First-principles data

Formula, System, Theory, Remark, Result
"Hf0.5Zr0.5O2:(Al,H) in the polar Pca2₁ phase, 6.25% cation-site Al and 3.12% anion-site H", "zero stress, single Hf15Zr15Al2O62H2 SQS cell, homogeneous polarization switching with polar and spacer layers interchanged", r²SCAN+rVV10, not checked against measurements, "energy of the reversed state relative to the start, with the dopants left in place 34.0 meV per formula unit; spontaneous polarization (half the charge switched along c) 45.2 μC/cm²"
"Si,Ce-codoped polar orthorhombic HfO2 (Pca2₁) with 3.12% Si and 3.12% Ce on the cation sites", "zero stress, single Hf30SiCeO64 SQS cell, homogeneous polarization switching with polar and spacer layers interchanged", LDA, not checked against measurements, "energy of the reversed state relative to the start, with the dopants left in place 2.4 meV per formula unit; spontaneous polarization (half the charge switched along c) 51.2 μC/cm²"
polar orthorhombic (Pca21) Hf0.5Zr0.5O2 with Cr on 12.5% of the cation sites and compensating vacancies on 3.12% of the O sites, "stress-free, one quasi-random Hf14Zr14Cr4O62 cell, uniform polarization reversal through the tetragonal structure", LDA, not checked against measurements; the tetragonal structure is distorted, "energy of the reversed state relative to the start, with the dopants left in place 19.9 meV per formula unit"
"Y,Nb-codoped polar orthorhombic ZrO2 (Pca2₁) with 6.25% Y and 6.25% Nb on the cation sites", "(001)-oriented film at +2% epitaxial strain, biaxial, one Zr28Y2Nb2O64 special quasirandom structure, uniform switching through the t-phase", r²SCAN+rVV10, "not checked against measurements; the tetragonal structure is no minimum here, so the path may pass by others", "energy of the reversed state relative to the start, with the dopants left in place -3.1 meV per formula unit; spontaneous polarization (half the charge switched along c) 44.1 μC/cm²"
"Sc,P-codoped polar orthorhombic HfO2 (Pca2₁) with 3.12% Sc and 3.12% P on the cation sites", "zero stress, single Hf30ScPO64 SQS cell, homogeneous polarization switching with polar and spacer layers interchanged", r²SCAN, not checked against measurements, "energy of the reversed state relative to the start, with the dopants left in place -3.7 meV per formula unit; spontaneous polarization (half the charge switched along c) 46.6 μC/cm²"
polar orthorhombic (Pca21) HfO2 with Gd on 6.25% of the cation sites and compensating vacancies on 1.56% of the O sites, "film orientation (111), biaxial strain +1%, one Hf30Gd2O63 SQS, switching path: uniform, polar ↔ spacer layer swap", GGA-PBEsol, not checked against measurements, "energy of the reversed state relative to the start, with the dopants left in place 15.4 meV per formula unit; spontaneous polarization (half the charge switched along c) 46.2 μC/cm²"
polar orthorhombic (Pca21) HfO2 with Y on 6.25% of the cation sites and compensating vacancies on 1.56% of the O sites, "(001) film at 0% biaxial strain, one quasi-random Hf30Y2O63 cell, uniform polarization reversal with the polar and spacer layers swapping roles", r²SCAN, not checked against measurements, "energy of the reversed state relative to the start, with the dopants left in place 16.5 meV per formula unit; spontaneous polarization (half the charge switched along c) 47.1 μC/cm²"
"polar orthorhombic Hf0.5Zr0.5O2 whose cation sites are 3.12% Al and 3.12% Sc, with 1.56% of the O sites vacant to compensate", "zero stress, single Hf15Zr15AlScO63 SQS cell, homogeneous polarization switching with polar and spacer layers interchanged", GGA-PBEsol, not checked against measurements, "energy of the reversed state relative to the start, with the dopants left in place 20.4 meV per formula unit; spontaneous polarization (half the charge switched along c) 47.4 μC/cm²"
polar orthorhombic (Pca21) HfO2 with Y on 3.12% of the cation sites and P on 3.12% of the cation sites, "stress-free, one quasi-random Hf30YPO64 cell, uniform polarization reversal with the polar and spacer layers swapping roles", r²SCAN+rVV10, not checked against measurements, "energy of the reversed state relative to the start, with the dopants left in place 4.8 meV per formula unit; spontaneous polarization (half the charge switched along c) 44.0 μC/cm²"
polar orthorhombic (Pca21) HfO2 with Be on 3.12% of the cation sites and compensating vacancies on 1.56% of the O sites, "film orientation (111), biaxial strain +2%, one Hf31BeO63 SQS, switching path: uniform, polar ↔ spacer layer swap", r²SCAN, not checked against measurements, "energy of the reversed state relative to the start, with the dopants left in place 2.2 meV per formula unit; spontaneous polarization (half the charge switched along c) 39.0 μC/cm²"
polar orthorhombic (Pca21) ZrO2 with Nd on 6.25% of the cation sites and compensating vacancies on 1.56% of the O sites, "(111) film at +2% biaxial strain, one quasi-random Zr30Nd2O63 cell, uniform polarization reversal through the tetragonal structure", LDA, not checked against measurements; the tetragonal structure is distorted, "energy of the reversed state relative to the start, with the dopants left in place 21.2 meV per formula unit; spontaneous polarization (half the charge switched along c) 43.6 μC/cm²"
polar orthorhombic (Pca21) Hf0.5Zr0.5O2 with Ba on 3.12% of the cation sites and compensating vacancies on 1.56% of the O sites, "film orientation (001), biaxial strain 0%, one Zr16Hf15BaO63 SQS, switching path: uniform, polar ↔ spacer layer swap", GGA-PBEsol, not checked against measurements, "energy of the reversed state relative to the start, with the dopants left in place 26.1 meV per formula unit; spontaneous polarization (half the charge switched along c) 49.5 μC/cm²"